CaRu2SiP (space group I4mm) by r2SCAN → critical temperature Tc (Coulomb pseudopotential μ* = 0.10) 0.91 K, critical temperature Tc (Coulomb pseudopotential μ* = 0.16) 0.11 K
Sc5Ge3 (space group P63/mcm) by r2SCAN → critical temperature Tc (Coulomb pseudopotential μ* = 0.10) 0.00 K, critical temperature Tc (Coulomb pseudopotential μ* = 0.16) 0.00 K
PtBa (space group P63/mmc) by r2SCAN → critical temperature Tc (Coulomb pseudopotential μ* = 0.10) 0.00 K, critical temperature Tc (Coulomb pseudopotential μ* = 0.16) 0.00 K
InPd5As (space group P4/mmm) by r2SCAN → critical temperature Tc (Coulomb pseudopotential μ* = 0.10) 0.00 K, critical temperature Tc (Coulomb pseudopotential μ* = 0.16) 0.00 K
Sn6Rh7Y4 (space group Im-3m) by PBEsol + SOC → critical temperature Tc (Coulomb pseudopotential μ* = 0.10) 0.16 K, critical temperature Tc (Coulomb pseudopotential μ* = 0.16) 0.00 K
Zn4La (space group Cmcm) by r2SCAN → critical temperature Tc (Coulomb pseudopotential μ* = 0.10) 1.8 K, critical temperature Tc (Coulomb pseudopotential μ* = 0.16) 0.65 K
ZrOs (space group Pm-3m) by r2SCAN → critical temperature Tc (Coulomb pseudopotential μ* = 0.10) 0.00 K, critical temperature Tc (Coulomb pseudopotential μ* = 0.16) 0.00 K
YAu2 (space group I4/mmm) by r2SCAN → critical temperature Tc (Coulomb pseudopotential μ* = 0.10) 0.00 K, critical temperature Tc (Coulomb pseudopotential μ* = 0.16) 0.00 K